Computed values

We ran LDA on Si_As (site 2 of 2) in AsGa2InP2 (No. 156) (1 out of 6) (remark: doubtful: it includes the strain energy of another functional's geometry) and found that its ΔE_sub is 1.36 eV. When neutral N_Ga (site 1 of 3) in Al3As5Ga3N (No. 6) (24-atom simulation cell) is calculated with r2SCAN, the mean density of states in a window of roughly ±0.4 eV centred on EF is 0.073 states/eV per atom.